Computed values

compound, space group, system, theory, density of states within about 0.4 eV of the Fermi energy [states/eV per atom]
monoclinic O8P2SrTa, "C2/m, no. 12", using the SrVP2O8 cell parameters, DFT-PBEsol, 0.416
TiMo3S4Te4, P3m1, -, r²SCAN+D3(BJ), 0.329